Calculated properties

We ran HSE12 on the (100) surface of ordered In$_{0.8}$Al$_{0.2}$N in I-4m2 (6.9 Å film) (remark: doubtful: the cells may differ in a second way, such as a distortion that only some of them made, so their differences needn't come from the stated change) and found that its CBM depth below vacuum is 4.22 eV.
When the (010) surface of Ca$_2$Ni in Pnma (9.9 Å film) is calculated with DFT (PBEsol), the work function Φ is 2.99 eV.
When N$_\text{O}$ (4-fold site) in lanthanum orthoantimonate (LaSbO$_4$) in C2/c (1 in 16) is calculated with r2SCAN meta-GGA, the cell spin magnetic moment is 1 μ_B and the maximum local spin moment is 0.712 μ_B.
We ran SCAN+rVV10 on neutral V$_\text{Hf}$ in HfTiFeIr in F-43m (32-atom cell) (remark: doubtful) and found that its density of states within about 0.4 eV of the Fermi energy is 0.493 states/eV per atom, its spin polarisation in the vicinity of the Fermi level is 19.07 % and its maximum local spin moment is 1.676 μ_B.
We ran DFT (PBEsol) on Ca$_\text{Pd}$ in L12 Pd$_3$Sn in Pm-3m (1 in 24) (remark: doubtful) and found that its substitution energy is 0.03 eV.
When a 2D sheet of lutetium oxybromide (LuOBr) in R-3m (2 layers) is calculated with r2SCAN+D4, the ionization potential is 7.47 eV.
We ran r2SCAN meta-GGA on Cs2LiMnH6 in P-3m1 and found that its computed maximum gap around the Fermi energy is 1.331 eV and its computed HOMO-LUMO gap is 0.850 eV.
In the lab, Y2S3 (P21/m) shows a formation enthalpy of -1180 kJ/mol, or -2.446 eV/atom (298 K). We ran DFT-LDA on yttrium(III) sulfide (Y$_2$S$_3$) in Pnma (remark: doubtful: it includes the strain energy of another functional's geometry) and found that its formation enthalpy is -2.28 eV/atom.
When neutral S$_\text{In}$ (1-fold site) in In$_2$SiS$_3$ in P-1 (36-atom cell, from the pure elements) is calculated with optB86b-vdW (remark: doubtful: it includes the strain energy of another functional's geometry), the formation energy is 1.41 eV.
We ran AK13 on a neutral H vacancy (1-fold site) in Sr2H3B5O11 in C2 (42-atom cell) and found that its cell spin magnetic moment is 1 μ_B and its maximum local spin moment is 0.754 μ_B.
We ran r2SCAN meta-GGA on the (110) surface of TaPt in P4/mmm (5.9 Å film) and found that its surface energy per unit area is 2.67 J/m2.
We ran TASK on the (11-20) surface of RbScS$_2$ in R-3m (11.4 Å film) and found that its computed E$_{gap}$ is 2.86 eV.
When Pd$_\text{Rh}$ in RhCo$_2$Ni$_3$Al$_6$ in P4mm (1 in 4) is calculated with r2SCAN meta-GGA (remark: doubtful), the cell spin magnetic moment is 4.318 μ_B.
Measurements on SiO2 (phase not stated) find a mean surface energy of 0.287 J/m² (surface free energy in vacuo). When the (100) surface of stishovite (silicon dioxide) (10.5 Å film) is calculated with revTPSS (remark: doubtful: it includes the strain energy of another functional's geometry), the surface energy per unit area is 1.28 J/m2.
We ran r2SCAN meta-GGA on the (10-11) surface of Sr$_6$Pt$_2$Au in P-31m (9.5 Å film) and found that its work function Φ is 2.62 eV.
We ran HSE06 hybrid DFT on Nb$_\text{Rh}$ in L12 TaRh$_3$ in Pm-3m (1 in 24) and found that its density of states within about 0.4 eV of the Fermi energy is 0.412 states/eV per atom.
We ran DFT (PBEsol) on Ca$_3$Pt$_3$Ni$_2$PdGe$_6$ in F222 and found that its density of states within about 0.4 eV of the Fermi energy is 0.547 states/eV per atom, its G$_H$ is 30.87 GPa, its Hill Young's modulus E$_H$ is 84.22 GPa, its maximum zone-centre vibrational frequency of the computational cell is 245.9 cm-1, its ΔE$_{mix}$ vs. I-4m2 CaPtPdGe$_2$ and I-4m2 CaPtNiGe$_2$ is -7.19 meV/atom and its Poisson's ratio (Voigt–Reuss–Hill average) is 0.364.
When neutral P$_\text{Mn}$ in MnNi$_5$P in P4/mmm (28-atom cell, from the pure elements) is calculated with HSE06 hybrid DFT (remark: doubtful: it includes the strain energy of another functional's geometry), the formation energy is -0.05 eV.
When Zr$_2$TiCN$_2$ in P3m1 is calculated with HSE06 hybrid DFT, the density of states within about 0.4 eV of the Fermi energy is 0.265 states/eV per atom.
We ran PBEsol+DMFT on the (100) surface of Co2Pd2Ni3 in Imm2 (3.9 Å film) and found that its highest long-lived on-site d-electron moment in the paramagnetic (PM) phase is 1.875 μ_B and its highest instantaneous on-site magnetic moment of the d electrons is 1.969 μ_B.
We ran DFT (PBEsol) on Ni$_2$BiSbO$_8$ in Imm2 and found that its density of states within about 0.4 eV of the Fermi energy is 0.303 states/eV per atom, its spin polarisation in the vicinity of the Fermi level is -21.74 %, its maximum local spin moment is 0.787 μ_B and its ΔE$_{mix}$ vs. I41md NiBiO$_4$ and I41md NiSbO$_4$ is 6.193 meV/atom.
When the (001) surface of TiMnO$_4$ in P2/c (9.7 Å film) is calculated with HISS (remark: not the ground state), the CBM depth below vacuum is 5.67 eV.
When As$_\text{Te}$ (next to 3 Ba, 2 Ca and 1 Sr) in Ba$_2$SrCaTe$_4$ in P2/m (4.17% As) is calculated with r2SCAN+rVV10, the cell spin magnetic moment is 1 μ_B and the maximum local spin moment is 0.597 μ_B.
When the (11-20) surface of RbKZn$_2$P$_2$ in P-3m1 (10.1 Å film) is calculated with HSE06 hybrid DFT, the ionization potential is 4.10 eV.